orthorhombic Ga3BP3Sb (Pmm2, no. 25) was studied in optB88-vdW, where its mean density of states in a window of roughly ±0.4 eV centred on EF equals 0.064 states/eV per atom. trigonal In3PSb2 (P3m1, no. 156) was studied in PBEsol, where its mean density of states in a window of roughly ±0.4 eV centred on EF equals 0.073 states/eV per atom. Ge_Al (site 2 of 4) in tetragonal Ru5Cu2Al7 intermetallic (P4/mmm, no. 123) (14.3% Ge doping) was studied in PBEsol, where its mean density of states in a window of roughly ±0.4 eV centred on EF equals 0.439 states/eV per atom. Within SCAN, Mo_W[0] in hexagonal ordered W0.5Mo0.5N (P63/mmc, no. 194) (32-atom host supercell) is found to have a mean density of states in a window of roughly ±0.4 eV centred on EF of 0.386 states/eV per atom. Within PBE, orthorhombic silver cobalt gallium oxide AgCoGaO3 (Pmn21, no. 31) is found to have a mean density of states in a window of roughly ±0.4 eV centred on EF of 0.468 states/eV per atom, a spin polarisation in the vicinity of the Fermi level of -86.53 % and a largest local magnetic moment (spin contribution) of 2.378 μB. Within PBE, P_Ge (next to 4 Ge) in trigonal tin germanide SnGe2 (P-3m1, no. 164) (sublattice concentration 1/16) is found to have a mean density of states in a window of roughly ±0.4 eV centred on EF of 0.144 states/eV per atom. Au_Ni in α-NiS (P63/mmc, no. 194) (8.33% Au doping) was studied in PBE, where its mean density of states in a window of roughly ±0.4 eV centred on EF equals 0.706 states/eV per atom. Within AM05, Pb_Ge (next to 6 Ni and 2 Si) in monoclinic PdNi7Ge4Si4 (Pm, no. 6) (25% Pb doping) is found to have a mean density of states in a window of roughly ±0.4 eV centred on EF of 0.338 states/eV per atom. Within PBEsol, hexagonal tungsten aluminum nitride W2AlN (P63/mmc, no. 194) is found to have a mean density of states in a window of roughly ±0.4 eV centred on EF of 0.553 states/eV per atom. Within optB88-vdW, Ta_Lu in fluorite-type LuH2 (sublattice concentration 1/8) is found to have a mean density of states in a window of roughly ±0.4 eV centred on EF of 0.208 states/eV per atom. Within PBEsol, Br_Te (site 1 of 2) in a sheet of tungsten telluride WTe2 (12.5% Br doping) is found to have a mean density of states in a window of roughly ±0.4 eV centred on EF of 0.218 states/eV per atom. Fe substituting for Ni in Ni (Fm-3m) (1 in 27) was studied in r2SCAN, where its mean density of states in a window of roughly ±0.4 eV centred on EF equals 1.095 states/eV per atom, its spin polarisation in the vicinity of the Fermi level equals -71.78 %, its net magnetic moment of the simulation cell (spin only) equals 21.01 μB and its largest local magnetic moment (spin contribution) equals 3.073 μB.